Ir(cod)Cp adsorbed on Ir(211) precovered with 7.7 CO per nm², 1.82 nm² cell, cod: 1,5-cyclooctadiene; rev-vdW-DF2; smallest bond length between C of the adsorbate and Ir of the surface 2.22 angstrom; longest Ir-C bond length in the adsorbate 2.45 angstrom; largest C-C bond length inside the adsorbate 1.54 angstrom
CH2CHCH2 adsorbed on Si-terminated IrSi(011) (axes b < a < c) precovered with 5.1 Cl per nm², 1.57 nm² cell; rev-vdW-DF2; smallest bond length between C of the adsorbate and Ir of the surface 2.17 angstrom; longest C-H bond length in the adsorbate 1.10 angstrom; largest C-C bond length inside the adsorbate 1.48 angstrom